First-principles data

## monoclinic WMoTe₄ in Cm
PBE+D3(BJ) results
hole mass (harmonic mean over directions): 1.448 m_e
shear modulus (Hill average): 36.38 GPa
Young's modulus (Hill average): 87.21 GPa
Poisson's ratio (Hill average): 0.199

## RbAuI2Br in P-1
GGA-PBEsol results
remark: doubtful: the gap is so narrow that the bands may be inverted
hole mass (harmonic mean over directions): 0.182 m_e

## triclinic SnGe₄CSi₁₄ in P1
GGA-PBE results
hole mass (harmonic mean over directions): 0.212 m_e
shear modulus (Hill average): 60.19 GPa
Young's modulus (Hill average): 145.6 GPa
highest zone-centre vibration of the computed cell: 604.7 cm⁻¹
energy of mixing from Ge2CSi7 and SnGe2Si7 in the P1 structure: 6.106 meV/atom
Poisson's ratio (Hill average): 0.210

## orthorhombic Mg₅Cd₂Se₇ in Immm
r²SCAN results
remark: doubtful
hole mass (harmonic mean over directions): 0.892 m_e

## trigonal PbSbAsO₆ in P312
LAK results
hole mass (harmonic mean over directions): 0.662 m_e
energy of mixing from PbSb2O6 and PbAs2O6 in the P-31m structure: 14.60 meV/atom

## tetragonal Sr₂H₂BrCl in P4mm
WC results
hole mass (harmonic mean over directions): 0.803 m_e
energy of mixing from SrHBr and SrHCl in the P4/nmm structure: 6.535 meV/atom

## monoclinic Al₆P₂As₃Sb in Cm
SCAN results
hole mass (harmonic mean over directions): 0.318 m_e

## trigonal Ga₂AlPAs₂ in P3m1
r²SCAN results
hole mass (harmonic mean over directions): 0.188 m_e

## Sb2STe2 in R3m
DFT-LDA results
hole mass (harmonic mean over directions): 0.250 m_e

## trigonal WSSe in P3̄m1
PBE+D3(BJ) results
hole mass (harmonic mean over directions): 0.743 m_e

## In3AlGa2N6 in Cm
GGA-PBEsol results
hole mass (harmonic mean over directions): 0.191 m_e
shear modulus (Hill average): 71.40 GPa
Young's modulus (Hill average): 186.0 GPa
highest zone-centre vibration of the computed cell: 691.1 cm⁻¹
energy of mixing from InGaN2 and InAlN2 in the R3m structure: -0.248 meV/atom

## trigonal MgPb₂Br₆ in P3̄1m
GGA-PBEsol results
hole mass (harmonic mean over directions): 0.561 m_e
shear modulus (Hill average): 11.24 GPa
Young's modulus (Hill average): 30.22 GPa
elastic constant C11: 44.33 GPa
elastic constant C12: 24.84 GPa
elastic constant C13: 27.69 GPa

## monoclinic Ti₄N₄SO in Cm
GGA-PBEsol results
remark: doubtful
hole mass (harmonic mean over directions): 3.295 m_e

## rhombohedral HfSn₂S₆ in R3̄
PBE+D3(BJ) results
hole mass (harmonic mean over directions): 0.547 m_e

## orthorhombic Sc₂TaNbO₈ in C222
GGA-PBEsol results
remark: doubtful
hole mass (harmonic mean over directions): 1.812 m_e

## rhombohedral K₂Al₂ZrO₆ in R3̄m
GGA-PBEsol results
remark: doubtful
hole mass (harmonic mean over directions): 1.753 m_e